Calculated properties

| crystal | system | theory | remark | result |
|---|---|---|---|---|
| TiO2 in the rutile structure with Sc on 2 of the Ti sites and 1 O site left vacant in 24 formula units | energetically most favorable arrangement found, stress-free (P1), referred to the ideal rutile cell with a ≤ b | GGA-PBEsol | not checked against measurements | lattice constant a 4.610 Å; lattice constant b 4.611 Å; lattice constant c 2.973 Å; volume per formula unit 31.59 Å³; largest deviation of a cell angle from 90° 1.2 degrees |
| wurtzite Al0.67Sc0.33N with Mg on 2.08% of the cation sites and Si on 2.08% of the cation sites | stress-free, one quasi-random Al30Sc16SiMgN48 cell | r²SCAN | not checked against measurements | lattice constant a 3.264 Å; lattice constant c 5.019 Å |
| layered hexagonal (held flat) Zn0.67Mg0.33O with In on 12.5% of the cation sites and compensating vacancies on 6.25% of the cation sites | stress-free, one quasi-random Zn23Mg16In6O48 cell | r2SCAN+rVV10 | not checked against measurements | lattice constant a 3.489 Å; lattice constant c 4.374 Å |
| perovskite BaTiO3 with 1 La for Ba and 1 K for Ba in 8 formula units | lowest arrangement found, stress-free, space group Cm, pseudocubic axes a ≤ b ≤ c | LDA | not checked against measurements | lattice constant a 3.922 Å; lattice constant b 3.922 Å; lattice constant c 3.928 Å; volume per formula unit 60.43 Å³; mean bond angle at the anions that join octahedra 174.1 degrees; largest deviation of a cell angle from 90° 0.1 degrees |
| rock-salt ZnO co-doped with 16.7 at.% Li and 16.7 at.% In (cation basis) | zero external stress, random alloy modelled by one Zn32Li8In8O48 SQS | LDA | not checked against measurements | lattice constant a 4.263 Å |
| layered hexagonal (held flat) AlN with As on 2.08% of the anion sites | no applied stress or strain, modeled with an Al48N47As cell | r²SCAN | not checked against measurements | lattice constant a 3.309 Å; lattice constant c 4.194 Å |
| halite-structure MgO with 2 Sc plus 2 Li on the Mg sublattice, 16 formula units per cell | zero-stress geometry in C2/m, lowest-energy atomic arrangement found, axes chosen so that a_pc ≤ b_pc ≤ c_pc | LDA | not checked against measurements | lattice constant a 4.161 Å; lattice constant b 4.193 Å; lattice constant c 4.193 Å; volume per formula unit 18.29 Å³; largest deviation of a cell angle from 90° 0.1 degrees |
| Pca21-phase ZrO2 doped with 3.12% Y and 3.12% Gd (cation-site basis) and containing 1.56% compensating O vacancies (O-site basis) | zero external stress, random alloy modelled by one Zr30YGdO63 SQS | HSE | not checked against measurements | lattice constant a 5.282 Å; lattice constant b 5.074 Å; lattice constant c 5.113 Å |
| perovskite SrTiO3:Ca,Hf (1 Ca_Sr + 1 Hf_Ti per 8 f.u.) | single quasirandom supercell with P1 symmetry at zero stress, pseudocubic axes a, b, c from shortest to longest | r2SCAN+rVV10 | not checked against measurements | lattice constant a 3.912 Å; lattice constant b 3.915 Å; lattice constant c 3.917 Å; volume per formula unit 60.00 Å³ |
| rock-salt AlN co-doped with 25 at.% Zn and 25 at.% Ge (cation basis) | zero external stress, random alloy modelled by one Al24Zn12Ge12N48 SQS | r²SCAN | not checked against measurements | lattice constant a 4.146 Å |
| layered hexagonal Al0.75Sc0.25N co-doped with 4.17 cat% Mg and 4.17 cat% Si, held flat | zero external stress, random alloy modelled by one Al32Sc12Si2Mg2N48 SQS | LDA | not checked against measurements | lattice constant a 3.379 Å; lattice constant c 4.197 Å |
| sphalerite-structure GaN:(Mg,W) with 12.5 at.% Mg and 4.17 at.% W relative to all cations | zero external stress, random alloy modelled by one Ga40Mg6W2N48 SQS | r²SCAN | not checked against measurements | lattice constant a 4.541 Å |
| CaTiO3–CaZrO3 perovskite superlattice with (001) orientation | 1/1 periodicity in cation planes, mechanically free, P21 space group, pseudocubic axes chosen so that a ≤ b | LDA | not checked against measurements | lattice constant a 3.857 Å; lattice constant b 3.869 Å; lattice constant c 3.868 Å; volume per formula unit 57.69 Å³; mean bond angle at the anions that join octahedra 148.0 degrees; largest deviation of a cell angle from 90° 1.9 degrees |
| layered hexagonal (held flat) GaN with Zn on 25% of the cation sites and Ge on 25% of the cation sites | stress-free, one quasi-random Ga24Zn12Ge12N48 cell | r2SCAN+rVV10 | not checked against measurements | lattice constant a 3.306 Å; lattice constant c 4.706 Å |
| a (110) superlattice of perovskite SrTiO3 and SrHfO3 | 3 and 1 cation planes in turn, stress-free, space group P21, pseudocubic axes a ≤ b | GGA-PBEsol | not checked against measurements | lattice constant a 3.913 Å; lattice constant b 3.956 Å; lattice constant c 3.968 Å; volume per formula unit 61.42 Å³; mean bond angle at the anions that join octahedra 166.3 degrees; largest deviation of a cell angle from 90° 0.1 degrees |
| polar orthorhombic (Pca21) ZrO2 with Ba on 6.25% of the cation sites and Ta on 12.5% of the cation sites | zero external stress, random alloy modelled by one Zr26Ta4Ba2O64 SQS | LDA | not checked against measurements | lattice constant a 5.242 Å; lattice constant b 5.052 Å; lattice constant c 5.049 Å |
| layered hexagonal GaN co-doped with 16.7 cat% Mg and 16.7 cat% Hf, held flat | epitaxial constraint: wurtzite-phase (0001), biaxial strain 0%, single quasirandom configuration, Ga32Mg8Hf8N48 | GGA-PBEsol | not checked against measurements | lattice constant a 3.282 Å; lattice constant c 4.883 Å |
| layered hexagonal AlN co-doped with 16.7 cat% Zn and 16.7 cat% Si, held flat | epitaxial constraint: wurtzite-phase (0001), biaxial strain -2%, single quasirandom configuration, Al32Zn8Si8N48 | r2SCAN+rVV10 | not checked against measurements | lattice constant a 3.036 Å; lattice constant c 4.934 Å |
| polar orthorhombic (Pca21) Hf0.5Zr0.5O2 with La on 9.38% of the cation sites and V on 9.38% of the cation sites | zero external stress, random alloy modelled by one Hf13Zr13La3V3O64 SQS | r2SCAN+rVV10 | not checked against measurements; the polar phase is strongly distorted | lattice constant a 5.384 Å; lattice constant b 5.069 Å; lattice constant c 5.117 Å |
| lanthanum-doped Hf0.25Zr0.75O2 in the polar Pca2_1 phase, La on 6.25% of cation sites with compensating V_O on 1.56% of O sites | zero external stress, random alloy modelled by one Zr23Hf7La2O63 SQS | LDA | not checked against measurements | lattice constant a 5.233 Å; lattice constant b 5.032 Å; lattice constant c 5.067 Å |
| perovskite SrHfO3:In,F (1 In_Hf + 1 F_O per 8 f.u.) | most favorable arrangement found, cell and ions relaxed, space group P1, referred to pseudo-cubic axes a ≤ b ≤ c | LDA | not checked against measurements | lattice constant a 4.042 Å; lattice constant b 4.042 Å; lattice constant c 4.049 Å; volume per formula unit 66.14 Å³; mean bond angle at the anions that join octahedra 154.7 degrees; largest deviation of a cell angle from 90° 0.5 degrees |
| zinc blende AlN with Ca on 16.7% of the cation sites and Ge on 16.7% of the cation sites | stress-free, one quasi-random Al32Ca8Ge8N48 cell | r²SCAN | not checked against measurements | lattice constant a 4.521 Å |
| perovskite SrTiO3:Ba,Zr (4 Ba_Sr + 4 Zr_Ti per 8 f.u.) | single quasirandom supercell with P1 symmetry at zero stress, pseudocubic axes a, b, c from shortest to longest | LDA | not checked against measurements | lattice constant a 3.990 Å; lattice constant b 4.020 Å; lattice constant c 4.021 Å; volume per formula unit 64.50 Å³; mean bond angle at the anions that join octahedra 166.8 degrees; largest deviation of a cell angle from 90° 0.1 degrees |
| layered hexagonal (held flat) Al0.67Sc0.33N with Ca on 8.33% of the cation sites and Ti on 8.33% of the cation sites | stress-free, one quasi-random Al24Sc16Ti4Ca4N48 cell | GGA-PBEsol | not checked against measurements | lattice constant a 3.503 Å; lattice constant c 4.341 Å |
| layered hexagonal AlN co-doped with 25 cat% Mg and 25 cat% Ge, held flat | zero external stress, random alloy modelled by one Al24Mg12Ge12N48 SQS | GGA-PBEsol | not checked against measurements | lattice constant a 3.367 Å; lattice constant c 4.274 Å |
| layered hexagonal (held flat) Zn0.67Mg0.33O with Se on 4.17% of the anion sites | stress-free, one quasi-random Zn32Mg16O46Se2 cell | r2SCAN+rVV10 | not checked against measurements | lattice constant a 3.459 Å; lattice constant c 4.452 Å |
| sphalerite-structure AlN:(Be,Sn) with 16.7 at.% Be and 16.7 at.% Sn relative to all cations | zero external stress, random alloy modelled by one Al32Be8Sn8N48 SQS | LDA | not checked against measurements | lattice constant a 4.371 Å |
| rock-salt MgO:Y with 4 Y substituting for Mg and 2 Mg vacancies, 16 formula units | most favorable arrangement found, cell and ions relaxed, space group C2, referred to pseudo-cubic axes a ≤ b ≤ c | r2SCAN+rVV10 | not checked against measurements | lattice constant a 4.291 Å; lattice constant b 4.458 Å; lattice constant c 4.458 Å; volume per formula unit 21.30 Å³; largest deviation of a cell angle from 90° 1.4 degrees |
| Zr-site-substituted BaZrO3 in the perovskite structure (1 Ce per 8 f.u.) | R-3, cell relaxed at zero pressure, pseudocubic frame with a ≤ b ≤ c | LDA | not checked against measurements | lattice constant a 4.170 Å; lattice constant b 4.170 Å; lattice constant c 4.170 Å; volume per formula unit 72.50 Å³; mean bond angle at the anions that join octahedra 166.8 degrees; largest deviation of a cell angle from 90° 0.2 degrees |
| cubic (B1) Al0.75Sc0.25N with 8.33% cation-site Ti and 8.33% anion-site C substitution | zero external stress, random alloy modelled by one Al32Sc12Ti4C4N44 SQS | r2SCAN+rVV10 | not checked against measurements | lattice constant a 4.202 Å |
| zinc-blende-type BeO alloyed with Zn at a cation fraction of 50% | zero external stress, random alloy modelled by one Be24Zn24O48 SQS | r2SCAN+rVV10 | not checked against measurements | lattice constant a 4.163 Å |
| zinc blende ZnO with Mn on 25% of the cation sites | stress-free, one quasi-random Zn36Mn12O48 cell | r2SCAN+rVV10 | not checked against measurements; an electronic state is unsure | lattice constant a 4.584 Å |